DFT results

Formula, Case, Functional, Remark, "Segregation energy E_seg (zero: solute substituting in bulk RuAl, negative: bound) [eV]"
Si in place of Al at the Σ = 7 (321) symmetric tilt grain boundary (tilt axis [-111]) in CsCl-type RuAl, "substituting on the most open Al site, one solute atom per 1.00 nm²", r²SCAN, not checked against measurements, 0.35